Simulation summary

We ran rev-vdW-DF2 on the (11-20) face of RbLi2YCl6 (space group R-3) (6.5 Å thick film) and found that its calculated electronic band gap is 4.52 eV.
We ran HISS on the (10-11) surface of Ta6Ru7 (space group R-3m) (13.1 Å film) and found that its calculated electronic band gap is 0.00 eV.
When Ba2CaSeO6 (space group Fm-3m) is calculated with HSE06, the calculated electronic band gap is 4.48 eV.
We ran OFR2 on TaTe2Br2 (space group C2/m) and found that its calculated electronic band gap is 0.00 eV.
We ran HSE06 on the (10-11) face of YAlSi2 (space group P-3m1) (6.7 Å thick film) and found that its calculated electronic band gap is 0.00 eV.
We ran r²SCAN on the (100) face of Zn2SiO4 (space group I-42m) (4.7 Å thick film) and found that its calculated electronic band gap is 3.20 eV. In experiments on bulk Zn2SiO4 (willemite, R-3), the band gap is 5.4 eV.
We ran MS2 on CrFeSi (space group F-43m) and found that its calculated electronic band gap is 0.27 eV.
When Co2PdNiGe8 (space group C2) is calculated with BEEF-vdW, the calculated electronic band gap is 0.00 eV.
We ran HSE06 on the (100) face of CaMgIn (space group P4/nmm) (17.8 Å thick film) and found that its calculated electronic band gap is 0.00 eV.
We ran HSE06 on the (110) surface of AuCu (space group Pm-3m) (6.5 Å film) and found that its calculated electronic band gap is 0.00 eV.
We ran r²SCAN on the (11-20) face of Pt2Ag (space group P-3m1) (12.4 Å thick film) and found that its calculated electronic band gap is 0.00 eV.
We ran HISS+SOC on a thin film exposing the (010) face of IrRh2In3 (≈13-Å-thick layer, film plane {110} in the underlying cubic frame, outermost In exchanged for Ga) and found that its calculated electronic band gap is 0.00 eV.
When TiCu2Al4 (space group R3m) is calculated with PBEsol, the calculated electronic band gap is 0.00 eV.
We ran HSE06 on the (010) face of HfTi2VO8 (space group Immm) (9.8 Å thick film) (remark: doubtful: the run may have ended in a false, metastable or unconverged electronic or spin state) and found that its calculated electronic band gap is 0.00 eV.
When Co6Pd2FeNi (space group Amm2) is calculated with PBEsol, the calculated electronic band gap is 0.00 eV.
We ran HISS+SOC on the (100) face of IrGe (space group Pnma) (5.6 Å thick film) and found that its calculated electronic band gap is 0.00 eV. Measurements on bulk IrGe (B13, MnP type, Pnma) find a band gap of 0 eV (a metal, no gap).